Computed values

With DFT (r2SCAN), we obtain for F at a vacancy trap site in Zr (P6_3/mmc) (F in 5-fold Zr coordination) (remark: not checked against measurements) an E_b of interstitial F to the vacancy (no ZPE, E_b > 0 for attraction) of 0.56 eV and a ZPE-corrected binding energy of interstitial fluorine to the vacancy (positive for attraction) of 0.56 eV.